With BLYP, we obtain for CdCo2F6 (11-20) (P-31m, trigonal) (10.3 Å slab) an EA of 5.1 eV.

Calculations on ordered GeS0.5Te0.5 (010) (P21/m, monoclinic) (10.0 Å slab) with DFT-LDA yield an EA of 4.3 eV.

Calculations on Ba2CaUO6 (010) (P21/c, monoclinic) (9.1 Å slab) with HSEsol yield an EA of 2.2 eV.

With r²SCAN+rVV10, we obtain for a (101) slab of FeIn2Se4 (iron indium selenide) (I-42m, tetragonal) (15.4 Å slab) an EA of 5.1 eV.

Calculations on Fr2SnI4 (100) (I4/mmm, tetragonal) (12.3 Å slab) with r²SCAN yield an EA of 3.2 eV.

With GGA-PBEsol, we obtain for Pb4CdS5 (100) (I4/m, tetragonal) (9.2 Å slab) an EA of 3.5 eV.

Calculations on Mg3MoN4 (001) (C2/m, monoclinic) (12.1 Å slab) with TASK yield an EA of 1.2 eV.

Measurements on HfO2 (phase not stated) find an electron affinity of 2.5 eV. Calculations on a (100) slab of HfO2 (hafnium dioxide) (C2/m, monoclinic) (10.3 Å slab) with DFT-LDA yield an EA of 3.2 eV.